Calculated properties

| Formula | Symmetry | Case | Method | Change of the cell's net moment with one He atom added [μB] |
|---|---|---|---|---|
| V5Si3 | I4/mcm | interstitial He | r2SCAN | 0.00 |
| delafossite RhCuO2 | - | point defect He_i | r2SCAN | 0.00 |